Simulation summary

| formula | symmetry | case | theory | result | measured |
|---|---|---|---|---|---|
| Co₂Si | No. 225 | +2% biaxial strain parallel to (001) | r2SCAN+rVV10 | calculated E_gap 0.00 eV | unstrained Co2Si (Pnma): band gap 0 eV (metallic, no gap) |
| AsPRh₂Ti₂ | No. 115 | - | optB88-vdW | c13 136.6 GPa; c33 210.9 GPa; c44 70.77 GPa; νH 0.348; longitudinal sound speed in the polycrystalline material 5.870 km/s; transverse sound velocity vt of the polycrystalline aggregate 2.834 km/s | - |